Computed values

pyrite-type ruthenium ditelluride, Hᵢ defect; r2SCAN with HSE06 band edges; donor level (+1/0) above Ev: 0.73 eV; donor level (+1/0) below Ec: 0.01 eV
Zn2SeS in R3m; r2SCAN; calculated Eg: 2.03 eV
Ca6ZrSe8 in Fm-3m, (210) surface, ending in Se over Ca4Se2 and, on the other side, ending in Se over Ca2ZrSe2; r2SCAN+rVV10; mean surface energy γ: 0.79 J m⁻²; occupied surface-state energy relative to the VBM: 0.55 eV; isotropic part of the mean tensile surface stress: 0.3 N/m
monoclinic gallia, Al_Ga-Liᵢ pair; HSE06; E_bind for Al_Ga⁰ + Liᵢ⁺¹ ⇌ (Al_Ga–Liᵢ)⁺¹ (positive = bound): 0.00 eV
tetragonal Ca₅Ge₃(112) surface in I4/mcm, No. 140, top layer Ca, then 2 Ca; r2SCAN; work function: 2.73 eV
K2NiF4-type Sr₂FeO₄(101) surface, top layer half a layer of FeO, then O; r2SCAN; work function: 4.54 eV
cubic potassium hexabromostannate(311) surface in Fm-3m, No. 225, top layer Br (out of KBr₃), then KBr₂ (out of KBr₃) and Sn, from the bulk band edges; HSE06; E_vac − E_VBM: 7.35 eV
orthorhombic Ca₃Zn₄Si₄(010) surface in Immm, No. 71, top layer Ca₃Zn₄Si₄, then Ca₃Zn₄Si₄; r2SCAN; perpendicular relaxation of the outermost calcium atoms away from the slab's central plane: -0.14 Å; perpendicular relaxation of the outermost silicon atoms away from the slab's central plane: 0.07 Å
CuPt-ordered Ga₂AsP, C_As defect, in the growth that favours it most; r2SCAN with HSE06 band edges; E_form (EF at midgap): 1.14 eV
cubic InGa₇As₈ in F-43m, No. 216, Fe_Ga defect, site 24g at 0.0 0.25 0.25; HSE06; acceptor level (0/−1) above Ev: 0.37 eV; acceptor level (0/−1) below Ec: 0.68 eV
olivine-type Mg₂GeSe₄, Li_Mg defect, site 4c at 0.23 0.25 0.5; r2SCAN with HSE06 band edges; donor level (+1/0) above Ev: 0.33 eV; donor level (+1/0) below Ec: 2.10 eV; acceptor level (0/−1) above Ev: 0.40 eV; acceptor level (0/−1) below Ec: 2.03 eV
enargite-type copper thiophosphate, As_S defect, site 4b at 0.24 0.67 0.62; r2SCAN with HSE06 band edges; unpaired-electron count n_unp at a net charge of 0: 1; unpaired-electron count n_unp at a net charge of -1: 0.00
orthorhombic Bi₃NbO₇(110) surface in C222₁, No. 20, top layer half a layer of O, then Bi, Bi, half a layer of O and O; r2SCAN; γ_surf: 0.49 J m⁻²
monoclinic BaFe₄InO₇(001) surface in P2₁, No. 4, top layer O, then Fe, O and Fe; r2SCAN+U; occupied surface-state energy relative to the VBM: 0.22 eV; tensile surface stress τ averaged over in-plane directions: -0.7 N/m
RbEr2Cu3S5 in Cmcm, (010) surface, ending in RbS2 over 2 Cu; r2SCAN; γ_surf: 0.50 J m⁻²
orthorhombic SrV₃O₉(010) surface in C222₁, No. 20, top layer 2 O, then 2 V, from the bulk band edges; r2SCAN; EA: 7.71 eV